Simulation summary

formula, symmetry, theory, mean electron mass [electron masses]
rhombohedral TaAg2SbO6, "R-3, no. 148", AM05, 0.51